Calculated properties

Q: What does isotropic Eliashberg theory in PBEsol, with spin-orbit coupling give for Pt3Te8 in R-3, #148?
A: The isotropic Eliashberg T_c with SOC is 2.5 K.

Q: What does HSE06 hybrid DFT give for Ba2LuTaO6 in Fm-3m, #225?
A: The theoretical electronic band gap is 5.07 eV.

Q: What does DFT (PBEsol) give for LaB2C2 in P4/mbm?
A: The total magnetic moment per atom is 0.00 μB per atom.

Task: estimate the r2SCAN+U+rVV10 result for Mn2V3O8 in Pca21, #29.
Answer: E_form -2.33 eV atom⁻¹

Q: What does r2SCAN meta-GGA give for TbNi2Si2 in I4/mmm?
A: The lowest mode Grüneisen parameter among Γ-point phonons above 50 cm⁻¹ is 1.34, the mode Grüneisen parameter of the highest-frequency zone-center phonon is 2.29, the pressure coefficient of the highest zone-center phonon frequency is 6.00 cm⁻¹ per GPa, the highest zone-centre vibrational wavenumber excluding the longitudinal-optical (LO) shift is 385 cm^-1, the pressure slope dν/dP of the highest-wavenumber Raman band is 6.00 cm⁻¹ per GPa and the bulk modulus under hydrostatic pressure is 147 GPa.

Q: What does HSEsol give for ordered Cd0.5Zn0.5Te in I-42d, #122?
A: The electronic part of the relative permittivity (ε_el) is 7.35, the lowest zone-centre optical mode frequency is 45 cm^-1 and the highest zone-centre phonon wavenumber with the longitudinal-optical (LO) correction is 200 cm^-1.

Task: estimate the ensemble Monte Carlo (on r2SCAN's valleys corrected by HSE06, with an input set by hand) result for Ag2GaAlO4 in P-3m1, #164 (bands: hse06, direction: fastest, kelvin: 300, field: 300, length: 50, alpha: 0.34) (remark: with an input chosen by hand).
Answer: transient electron drift velocity averaged over the initial 50 nm at 300 kV/cm 2.77 10⁷ cm/s and electron drift mobility in the field direction from Monte Carlo simulation 410 cm²/(V s)

Q: What does r2SCAN meta-GGA give for the (221) surface plane of Mn2Pd5Zn in Cmmm, #65?
A: The surface energy is 1.52 J m⁻².

Task: estimate the r2SCAN meta-GGA result for CdI2-type SiS2 (carriers: holes, per-atom: 0.1) (remark: the doped crystal may be unstable).
Answer: r2SCAN T_c for p-type doping of 0.1 holes per atom 18.9 K, r2SCAN superconducting transition temperature from anisotropic theory with 0.1 holes per atom 22.5 K, e-ph coupling parameter for 0.1 doped holes per atom using the r²SCAN functional 1.07 and r2SCAN logarithmically averaged phonon energy ħω_log at a doping of 0.1 holes per atom 18.9 meV

Q: What does r2SCAN+rVV10 give for Ba2CuGeSi2 in Imm2, #44?
A: The E_form is -0.50 eV atom⁻¹.

Q: What does r2SCAN meta-GGA give for Tl2MnSnSe4 in I-42m, #121?
A: The volume is 28.2 Å^3/atom.

Task: estimate the r2SCAN meta-GGA result for Hf6NiAl2 in P-62m.
Answer: volume 19.4 Å^3/atom

Q: What does HSE06 hybrid DFT give for BeZnSi2P4 in I-42m, #121?
A: The E_form is -0.39 eV atom⁻¹.

In experiments on YAlO3 (Pnma), the thermal conductivity is 11 W/(m K) (orthorhombic, single crystal, 300 K, undoped).
Q: What does r2SCAN meta-GGA give for YAlO3 in Pnma, #62?
A: The BTE-calculated LTC along the a axis at 300 K using r2SCAN is 9.74 W/m·K, the κ_ph(300 K) parallel to b from the Peierls–Boltzmann equation at the r²SCAN level is 12.29 W/m·K, the κ_ph ∥ c (300 K, BTE, r2SCAN) is 11.84 W/m·K, the Λ at κ_cum/κ_L = 0.5 (r2SCAN phonon BTE, 300 K) is 79.8 nm, the isotope-pure κ_ph at T = 300 K, averaged over directions (BTE, r2SCAN) is 11.32 W/m·K and the τ_4ph⁻¹/τ_tot⁻¹ for heat-carrying modes (r2SCAN-BTE, T = 300 K) is 3.3 %.

Q: What does AMSET without the carriers' screening of phonons (r2SCAN's bands fitted to HSE06's, with spin-orbit coupling) give for Cu2AlBS4 in I-4, #82?
A: The n-type carrier mobility at 600 K computed with AMSET is 76 cm²/(V s), the peak n-type thermoelectric power factor S²σ at 600 K from AMSET is 11.6 μW/(cm K²), the thermoelectric power from AMSET for 10¹⁹ electrons/cm³ at 600 K is -285 μV/K, the maximum n-type thermoelectric figure of merit at 600 K for an assumed κ_L is 0.40, the electron drift mobility along the second-best axis at T = 600 K from AMSET is 86 cm²/(V s) and the electron POP scattering rate at 600 K (undoped crystal) is 47.3 per ps.

Task: estimate the r2SCAN meta-GGA result for the (010) surface plane of double perovskite Sr2LuBiO6.
Answer: surface energy 1.29 J m⁻²